[rev-vdW-DF2] α-cristobalite SiO2(101) with 4.9 single silanols per nm², band of the antisymmetric Hf-Cl stretch of Cl bonded to Hf (one mode per cell) at the reacting site after the step Ga-O-H* + HfCl4 → Ga-O-HfCl3* + HCl (earlier: GaMe3 binds at O-H and loses Me as CH4, then H2O replaces the grafted group's Me with OH, releasing CH4 (twice)), 1.6 nm² cell (remark: such values missed their lab check in r2SCAN+rVV10; the product may have lower forms; less sure, as it couples to atoms that were held): harmonic vibrational wavenumber ν̃ = 352 cm-1
[rev-vdW-DF2] (0001) face of beta-Si₃N₄ carrying 6.0 NH₂ sites and 6.0 NH sites per nm², band of the antisymmetric Si-N stretch of NH2 bonded to two Si (one mode per cell) at the reacting site after the step N-MoCl4* + NH3 → N-MoCl3(NH2)* + HCl (earlier: MoCl5 binds at N-H and loses Cl as HCl; one surface proton had also moved), 1.5 nm² supercell (remark: such values missed their lab check in r2SCAN+rVV10; the product may have lower forms; less sure, as it couples to atoms that were held): harmonic vibrational wavenumber ν̃ = 717 cm-1
[r2SCAN+rVV10] p(2×2) buckled-dimer reconstruction of clean Si(100), band of the Si-Cl stretch of Cl bonded to Si (one mode per cell) at the reacting site after the step MoO2Cl2 → MoO2Cl* + Cl*, 1.2 nm² supercell (remark: the product may have lower forms): harmonic vibrational wavenumber ν̃ = 533 cm-1